Calculated properties

Within RPBE, the (0001) surface of Ti$_{4}$Au$_{3}$TlC$_{2}$ (space group P-6m2) is found to have an adsorption energy of OH by RPBE of 0.93 eV. Within RPBE, Pt$_{3}$Ag$_{2}$B (space group Cmcm) (slab: large) (remark: −0.65 eV on another face) is found to have an adsorption energy of OH by RPBE of 0.54 eV. Within RPBE, the (0001) surface of KC$_{6}$Sb$_{3}$ (space group P-3m1) (slab: large) is found to have an adsorption energy of OH by RPBE of 1.46 eV. Within RPBE, the (010) surface of Ta$_{2}$BSb (space group Cmcm) (slab: large) is found to have an adsorption energy of OH by RPBE of 0.66 eV.